Simulation summary

According to PBEsol, NbWMoNi in F-43m has a volume of 14.8 Å^3/atom.